1. threefold-coordinated C atom with one dangling bond and three Si neighbours, near the interface between SiO2 and the polar (0001) and (000-1) faces of 4H-SiC (model no. 3), 0.7 Å into the 4H-SiC from interface 2, the C face, (000-1), of 4H-SiC against SiO2, total charge 0, reaction: C• + H2 → C-H + H: HISS (remark: one path at one site in one model; the same calculation in HSE06 missed its lab check) Ea,fwd 0.38 eV, barrier height for the reverse reaction 0.34 eV, ΔE_rxn 0.04 eV
2. regular Hf-O bond near the a-HfO2/a-In2O3 interface, 2.0 Å into the amorphous HfO2 from interface 1, total charge 0, reaction: Hf-O + H2 → Hf-H + H-O: DFT-r2SCAN (remark: one path at one site in one model; may include a change elsewhere in the stack; not checked against measurements) Ea,fwd 0.83 eV, barrier height for the reverse reaction 0.51 eV, ΔE_rxn 0.32 eV
3. near-interfacial V_O in model 2 of an amorphous SiO2/InGaZnO4 bilayer, both layers amorphous, 5.4 Å into the amorphous SiO2 from interface 1, total charge 0, reaction: Si-Si + HF → Si-F + H-Si: RPBE (remark: one path at one site in one model; not checked against measurements) Ea,fwd 1.87 eV, barrier height for the reverse reaction 2.27 eV, ΔE_rxn -0.40 eV
4. vacant O site near the boundary between Al2O3 and GaN(0001), 1.1 Å into the amorphous Al2O3 from interface 2, the N face, (000-1), of GaN against Al2O3, total charge 0, reaction: among the atoms of the O vacancy + H2, a step that breaks O-Al, Al-O, Al-Al, Al-H and O-H and forms Al-O, Al-H, Al-H, Al-O, Al-H, Al-O and Al-H: r²SCAN+rVV10 (remark: one path at one site in one model; a more direct path may be much lower; the start differs between HSE06 and r2SCAN; not checked against measurements) Ea,fwd 0.31 eV
5. an O vacancy near the interface of Al2O3 on cation-terminated In0.5Ga0.5As(001), 0.1 Å into the In0.5Ga0.5As from interface 1, the upper cation-terminated (001) face of In0.5Ga0.5As against Al2O3, total charge 0, reaction: the O vacancy + H2 → 2 H on its cations: RPBE (remark: one path at one site in one model; an end point may not be fully relaxed; not checked against measurements) Ea,fwd 2.03 eV
6. a Si dangling bond (backed by two Si and one Ge) near the interface of HfO2/SiO2 on Si0.75Ge0.25(001) strained to Si, 0.4 Å into the Si0.75Ge0.25 from interface 1, the upper (001) face of Si0.75Ge0.25 against SiO2, total charge 0, reaction: Si• + H2 → Si-H + H: LC-ωPBE (remark: one path at one site in one model; the released atom ends up bonded, not free; the same calculation in HSE06 missed its lab check) Ea,fwd 1.24 eV
7. O vacancy in the vicinity of the a-In3GaZn2O8/a-Al2O3 interface, 2.1 Å into the amorphous Al2O3 from interface 2, total charge +1, reaction: H in the O vacancy → the vacancy + H on a nearby anion: DFT-HSE06 (remark: one path at one site in one model; not checked against measurements) Ea,fwd 2.89 eV
8. Si_3≡Si• defect near the interface of SiO2 on Si-strained Si0.75Ge0.25(001), 0.8 Å into the Si0.75Ge0.25 from interface 2, total charge 0, reaction: Si-H + H′2 → Si-H′ + HH′: DFT-r2SCAN (remark: one path at one site in one model; the same calculation in HSE06 missed its lab check) Ea,fwd 2.45 eV, barrier height for the reverse reaction 2.45 eV, ΔE_rxn 0.00 eV
9. dangling bond on an N atom bonded to two Si, near Si3N4/polar-Al0.25Ga0.75N interfaces, 3.3 Å into the amorphous Si3N4 from interface 2, the N face, (000-1), of Al0.25Ga0.75N against Si3N4, total charge 0, reaction: N• + H2 → N-H + H: DFT-r2SCAN (remark: one path at one site in one model; the released atom ends up bonded, not free; more than one step, with one saddle converged; the reactants have a lower arrangement; not checked against measurements) Ea,fwd 0.39 eV
10. near-interface Si dangling bond with three O neighbours in SiO2/Si(001) (model 4), 3.3 Å into the amorphous SiO2 from interface 1, total charge 0, reaction: Si• + H2 → Si-H + H: LC-ωPBE (remark: one path at one site in one model; the same calculation in HSE06 missed its lab check) Ea,fwd 0.56 eV
11. Si DB backed by three C atoms near the 4H-SiC(0001)/Al2O3 interface, 0.9 Å into the 4H-SiC from interface 1, the Si face, (0001), of 4H-SiC against Al2O3, total charge +1, reaction: among the atoms of Si-H + H in a bond of the channel, a step that breaks C-H, Si-H and Al-O and forms O-H: DFT-HSE06 (remark: one path at one site in one model; a more direct path may be much lower; an end point may not be fully relaxed; more than one step, with one saddle converged; not checked against measurements) Ea,fwd 0.10 eV
12. near-interface regular oxygen atom, a-HfO2 on a-InGaZn4O7, 1.0 Å into the amorphous HfO2 from interface 1, total charge +1, reaction: O-H → H on another O, sought towards the channel's middle: DFT-r2SCAN (remark: one path at one site in one model; not checked against measurements) Ea,fwd 0.24 eV, barrier height for the reverse reaction 0.33 eV, ΔE_rxn -0.09 eV
13. a Ge dangling bond (backed by two Si and one Ge) near the interface of SiO2 on relaxed Si0.25Ge0.75(001), 0.9 Å into the Si0.25Ge0.75 from interface 1, total charge +1, reaction: Ge-H + H on an anion → bare Ge + H2: HISS (remark: one path at one site in one model; the reactants have a lower arrangement; the same calculation in HSE06 missed its lab check) Ea,fwd 0.41 eV, ΔE_rxn -0.09 eV
14. a Si dangling bond (backed by two N and one O) near the interface of Si4O5N2 on Si(001), 1.9 Å into the amorphous Si4O5N2 from interface 1, total charge 0, reaction: Si-H + HF → Si-F + H2: DFT-HSE06 (remark: one path at one site in one model; not checked against measurements) Ea,fwd 1.75 eV, barrier height for the reverse reaction 2.67 eV, ΔE_rxn -0.93 eV
15. a Si dangling bond (backed by three Si) near the interface of HfO2 on Si(001), 0.6 Å into the Si from interface 1, the upper (001) face of Si against HfO2, total charge 0, reaction: Si-H → H in one of that atom's back bonds: DFT-r2SCAN (remark: one path at one site in one model; the same calculation in HSE06 missed its lab check) Ea,fwd 1.41 eV, barrier height for the reverse reaction 0.09 eV, ΔE_rxn 1.32 eV
16. Ge dangling bond with two Ge and one O back bonds near the Ge(001)/GeO2 interface, 0.9 Å into the Ge from interface 1, total charge 0, reaction: Ge-H → bare Ge + H on a nearby anion: RPBE (remark: one path at one site in one model; not checked against measurements) Ea,fwd 0.64 eV, barrier height for the reverse reaction 0.09 eV, ΔE_rxn 0.55 eV
17. a Si dangling bond (backed by two Si and one O) near the interface of Al2O3 on Si(001), 0.6 Å into the Si from interface 1, the upper (001) face of Si against Al2O3, total charge +1, reaction: Si-H + H in a bond of the channel → bare Si + H2: DFT-HSE06 (remark: one path at one site in one model; an end point may not be fully relaxed; more than one step, with one saddle converged; this method missed its lab check) Ea,fwd 0.91 eV
18. Si dangling bond with two Si and one O back bonds near the interface of Si(001) with a HfO2/SiO2 stack, 0.6 Å into the Si from interface 1, the upper (001) face of Si against SiO2, total charge 0, reaction: Si-H + H2O → Si-OH + H2: DFT-HSE06 (remark: one path at one site in one model; the molecule starts bonded to another atom; not checked against measurements) Ea,fwd 3.34 eV
19. near-interface O vacancy in HfO2/Ge(001), 0.4 Å into the amorphous HfO2 from interface 1, the upper (001) face of Ge against HfO2, total charge +1, reaction: H in the O vacancy → the vacancy + H on a nearby anion: DFT-HSE06 (remark: one path at one site in one model; may include a change elsewhere in the stack; not checked against measurements) Ea,fwd 0.71 eV, barrier height for the reverse reaction 2.12 eV, ΔE_rxn -1.41 eV
20. an O vacancy near the interface of monoclinic HfO2(001) on amorphous SiO2, 0.5 Å into the monoclinic HfO2 from interface 2, total charge +1, reaction: H in the O vacancy → the vacancy + H on a nearby anion: HISS (remark: one path at one site in one model; not checked against measurements) Ea,fwd 2.71 eV, barrier height for the reverse reaction 0.53 eV, ΔE_rxn 2.19 eV
21. a Ge dangling bond (backed by three Ge) near the interface of Al2O3 on Ge(001), 0.6 Å into the Ge from interface 2, the lower (001) face of Ge against Al2O3, total charge +1, reaction: Ge-H + H on an anion → bare Ge + H2: HISS (remark: one path at one site in one model; a doubtful saddle; no saddle lies above both ends; the path dips below its start; the reactants have a lower arrangement; not checked against measurements) Ea,fwd 2.34 eV
22. Si₂Ge≡Si• centre near the interface of SiO2 on Si0.5Ge0.5(001) pseudomorphically strained to Si, 0.8 Å into the Si0.5Ge0.5 from interface 2, total charge 0, reaction: Si• + H2O → Si-OH + H: RPBE (remark: one path at one site in one model; the released atom ends up bonded, not free; not checked against measurements) Ea,fwd 1.04 eV, barrier height for the reverse reaction 1.60 eV, ΔE_rxn -0.55 eV
23. •Ga≡N3 defect near the Al2O3/Al0.25Ga0.75N(0001) interface, 0.9 Å into the Al0.25Ga0.75N from interface 1, the Ga face, (0001), of Al0.25Ga0.75N against Al2O3, total charge 0, reaction: Ga• + H2 → Ga-H + H: LC-ωPBE (remark: one path at one site in one model; not checked against measurements) Ea,fwd 0.58 eV
24. a regular O atom near the interface of amorphous Al2O3 on amorphous InGaZnO4, 3.2 Å into the amorphous Al2O3 from interface 1, total charge +1, reaction: O-H → H on another O, sought towards the channel's middle: DFT-r2SCAN (remark: one path at one site in one model; not checked against measurements) Ea,fwd 0.83 eV
25. O vacancy in the vicinity of the a-In3GaZn2O8/a-HfO2 interface, 1.2 Å into the amorphous In3GaZn2O8 from interface 1, total charge 0, reaction: the O vacancy + H2 → 2 H on its cations: RPBE (remark: one path at one site in one model; not checked against measurements) Ea,fwd 1.45 eV, barrier height for the reverse reaction 1.46 eV, ΔE_rxn -0.01 eV
26. As DB (backed by 2 Ga) near the Al2O3/GaAs(001) interface (As-terminated GaAs), 0.7 Å into the GaAs from interface 1, the upper As-terminated (001) face of GaAs against Al2O3, total charge 0, reaction: among the atoms of As• + H2O, a step that breaks O-H and forms As-H and Al-O: DFT-HSE06 (remark: one path at one site in one model; a more direct path may be much lower; the reactants have a lower arrangement; not checked against measurements) Ea,fwd 0.46 eV
27. oxygen vacancy near the interface between amorphous Al2O3 and ZnO(11-20), 2.3 Å into the ZnO from interface 1, total charge +1, reaction: H in the O vacancy → the vacancy + H on a nearby anion: HISS (remark: one path at one site in one model; not checked against measurements) Ea,fwd 1.83 eV
28. an N dangling bond (backed by three Ga) near the interface of Si3N4 on the polar faces of GaN, 1.0 Å into the GaN from interface 2, the N face, (000-1), of GaN against Si3N4, total charge 0, reaction: among the atoms of N• + H2, a step that breaks N-Si and forms N-H and Si-N: RPBE (remark: one path at one site in one model; a more direct path may be much lower; not checked against measurements) Ea,fwd 0.97 eV
29. regular Ga-O bond near the a-HfO2/a-InGaZnO4 interface, 1.4 Å into the amorphous InGaZnO4 from interface 1, total charge 0, reaction: among the atoms of Ga-O + HF, a step that breaks Ga-O, In-O, In-O, In-O, In-F, In-O, In-O, Zn-O, Zn-O, O-Hf, O-Hf and Hf-O and forms Ga-F, Ga-O, Ga-O, Ga-O, In-O, In-O, In-O, In-O, Zn-O, O-Hf, Hf-O, Hf-O and Hf-H: DFT-HSE06 (remark: one path at one site in one model; a more direct path may be much lower; may include a change elsewhere in the stack; not checked against measurements) Ea,fwd 1.27 eV, barrier height for the reverse reaction 0.15 eV
30. a regular Si-Ge bond near the interface of SiO2 on Ge(001), 0.2 Å into the amorphous SiO2 from interface 2, total charge 0, reaction: Si-Ge + H2 → Si-H + H-Ge: HISS (remark: one path at one site in one model; the reactants have a lower arrangement; not checked against measurements) Ea,fwd 2.33 eV, ΔE_rxn 0.80 eV
31. regular Ga-O bond near the a-HfO2/a-InGa3Zn2O8 interface, 2.2 Å into the amorphous InGa3Zn2O8 from interface 1, total charge 0, reaction: Ga-O + HF → Ga-F + H-O: r²SCAN+rVV10 (remark: one path at one site in one model; the bonds that change differ from those named; an end point may not be fully relaxed; more than one step, with one saddle converged; the path dips below its start; not checked against measurements) Ea,fwd 0.82 eV
32. O vacancy in the vicinity of the a-InGaZn4O7/a-Al2O3 interface, 2.6 Å into the amorphous InGaZn4O7 from interface 2, total charge 0, reaction: the O vacancy + H2 → 2 H on its cations: DFT-HSE06 (remark: one path at one site in one model; the start differs between HSE06 and r2SCAN; not checked against measurements) Ea,fwd 1.12 eV, ΔE_rxn -0.20 eV